DFT results

r²SCAN gives Au on the Ta site (site 1 of 2) in 6R-tantalum(IV) selenide [R3m] (substitution level 1/8) (remark: doubtful: it includes the strain energy of another functional's geometry) a substitution energy of 3.40 eV.

PBEsol predicts that PtWNb6 [I4/mmm] has a volume of 16.9 Å³/atom.

HSE06 predicts that neutral H in an interstitial position in AlPd6Y [P4/mmm] (calculated in a cell of 32 atoms) has a density of states within about 0.4 eV of the Fermi level of 0.383 states/eV per atom.

PET-OMat-S (machine-learned potential) predicts that a neutral missing B atom (site 4 of 6) in Na3B20 [Cmmm] (46-site supercell, μ_B at the B-rich limit) has a formation energy of 3.37 eV.